Computed values

Formula & Symmetry & Case & Theory & Remark & Result \\
\hline
TaCrAlC & P-6m2 & (11-20) surface, 4.5 Å film & r2SCAN & doubtful: the cell's symmetry or starting geometry may have kept it from a lower structure & electron work function 4.03 eV \\
trigonal FeCo$_7$Ni$_2$ & #156 & Co-site Zn (Zn$_{Co}$) (site 3 of 7), Zn doping level: 14.3% & LDA & - & D(E) averaged from about 0.4 eV below to about 0.4 eV above E$_F$ 1.060 states/eV per atom; spin polarization near the Fermi level -36.32 %; maximum atom-resolved spin moment 2.145 μB \\
tetragonal MnFePt$_2$Ni$_{12}$ & #123 & - & PBEsol & - & D(E) averaged from about 0.4 eV below to about 0.4 eV above E$_F$ 1.319 states/eV per atom; spin polarization near the Fermi level -38.51 %; maximum atom-resolved spin moment 3.221 μB \\
orthorhombic Al$_4$InP$_3$Sb$_2$ & #44 & - & PBEsol & - & E$_{form}$ -0.29 eV atom⁻¹ \\
scheelite-type YAsO4 & I41/a & - & PBEsol & - & E$_{form}$ -2.48 eV atom⁻¹ \\
orthorhombic CdZnSeTe & #24 & Zn-site Sb (Sb$_{Zn}$), on 1 of 8 sublattice sites & r2SCAN+SOC & doubtful: it includes the strain energy of another functional's geometry & energy of substitution 2.97 eV \\
hexagonal Mg$_6$PtGa$_2$ & #189 & - & r2SCAN & - & lattice constant a 7.703 Å; cell length c 3.359 Å \\
SrPdP & I41md & (100) surface, 10.5 Å film & PBEsol & - & D(E) averaged from about 0.2 eV below to about 0.2 eV above E$_F$ 0.537 states/eV per atom \\